Computed values

| compound | space group | case | theory | result |
|---|---|---|---|---|
| Ca3WO6 | R-3 | -1% biaxial strain in the (0001) plane | DFT-PBEsol | energy relative to the unstrained cell 1.811 meV/atom; mean in-plane stress, positive in tension -1.830 GPa |
| B2 NiAl | Pm-3m | +3.6% uniaxial strain along [001], other dimensions held | DFT-PBEsol | lowest optical phonon at the zone centre (negative if imaginary) 281.2 cm⁻¹ |
| LiSrNb2O6 | Cmmm | - | MACE-MPA-0 (machine-learned potential) | volume 12.8 Å³/atom |
| PdCo3 | Pmmm | - | DFT-PBEsol | net magnetic moment 1.37 μB/atom |